Computed values

hybrid DFT (HSE06) gives CoRu<sub>2</sub>MgC (P4/mmm, #123) a density of states within about 0.4 eV of the Fermi level of 0.422 states/eV per atom.

DFT-PBEsol predicts that V<sub>4</sub>C<sub>2</sub>SnGe (P-6m2, #187) (1 + 1 superlattice) has a density of states within about 0.4 eV of the Fermi level of 0.714 states/eV per atom, a shear modulus (Hill average) of 100.6 GPa, a Young's modulus (Hill average) of 255.4 GPa, a highest zone-centre vibration of the computed cell of 694.2 cm⁻¹, a Poisson's ratio (Hill average) of 0.270 and a longitudinal speed of sound in a polycrystal of 6.719 km/s.

DFT (r2SCAN) gives orthorhombic CuSrO<sub>2</sub> a density of states within about 0.4 eV of the Fermi level of 0.176 states/eV per atom.

AM05 gives RuWTa<sub>2</sub>Hf<sub>2</sub> (Pmm2, #25) (2 + 2 superlattice) a density of states within about 0.4 eV of the Fermi level of 0.929 states/eV per atom.

DFT (r2SCAN) gives In<sub>2</sub>Te (C2/m, #12) (remark: doubtful) a density of states within about 0.4 eV of the Fermi level of 0.377 states/eV per atom.

r2SCAN+SOC predicts that ZnAuPt<sub>2</sub>Sr<sub>2</sub>Ba<sub>2</sub> (P3m1, #156) (4 + 4 superlattice) (remark: doubtful: differences from other cells or methods may come from unequal k-meshes, smearings or other settings) has a density of states within about 0.4 eV of the Fermi level of 0.674 states/eV per atom.

mTASK predicts that Ga<sub>2</sub>Zr<sub>6</sub>CN (Amm2, #38) (2 + 2 superlattice) has a density of states within about 0.4 eV of the Fermi level of 0.504 states/eV per atom.

hybrid DFT (HSE06) predicts that InAgSTe (R3m, #160) has a density of states within about 0.4 eV of the Fermi level of 0.203 states/eV per atom.

LAK gives Ru2Al3 (I4/mmm) a density of states within about 0.4 eV of the Fermi level of 0.268 states/eV per atom.

DFT (r2SCAN) predicts that ZnCo<sub>2</sub>Mn<sub>2</sub>Hf (P-4m2, #115) (2 + 2 superlattice) has a density of states within about 0.4 eV of the Fermi level of 0.751 states/eV per atom, a spin polarisation near the Fermi level of -33.25 % and a largest spin moment on one atom of 3.098 μB.

DFT-PBEsol gives PtCo<sub>2</sub>Ti (P4/mmm, #123) a density of states within about 0.4 eV of the Fermi level of 0.944 states/eV per atom and a largest spin moment on one atom of 1.004 μB.

OFR2 gives InPd<sub>3</sub> (Pm-3m, #221) a density of states within about 0.4 eV of the Fermi level of 0.758 states/eV per atom.

DFT-PBEsol predicts that AuPdTi (Cmme, #67) (2 + 2 superlattice) has a density of states within about 0.4 eV of the Fermi level of 0.514 states/eV per atom.

DFT-PBEsol predicts that CuPdTi<sub>2</sub>Hf<sub>2</sub> (Cmmm, #65) (1 + 1 superlattice) has a density of states within about 0.4 eV of the Fermi level of 0.704 states/eV per atom.

BLYP predicts that Al<sub>3</sub>SbTe<sub>2</sub> (I4/mmm, #139) has a density of states within about 0.4 eV of the Fermi level of 0.313 states/eV per atom.

SCAN+rVV10 gives AuPtAg<sub>4</sub> (P-3m1, #164) (3 + 3 superlattice) a density of states within about 0.4 eV of the Fermi level of 0.299 states/eV per atom.